Q: What does PET-OMat-S (machine-learned potential) give for shandite-type In2Ni3Se2?
A: The mean atomic volume is 17.5 Å3/atom.

Task: estimate the DFT (PBEsol) result for monoclinic SnMgNa2SSe3 in Cm.
Answer: polycrystalline shear modulus in the Voigt-Reuss-Hill approximation 5.78 GPa, Hill-averaged Young's modulus 16.32 GPa, VRH Poisson's ratio 0.413, longitudinal sound velocity v_l (polycrystalline) 3.419 km/s and speed of sound (shear waves, polycrystal) 1.318 km/s

Q: What does DFT (PBEsol) give for rhombohedral WNb3O6 in R3?
A: The calculated electronic band gap is 0.00 eV.

Q: What does r2SCAN+rVV10 give for tetragonal ScCaSb2 in I4/mmm (+3.6% biaxial strain parallel to (001))?
A: The mean atomic volume is 29.4 Å3/atom.